* LiAgF2 (space group P4/mmm): DFT (PBE) energy of mixing from AgF and LiF in the Pm-3m structure 129.5 meV/atom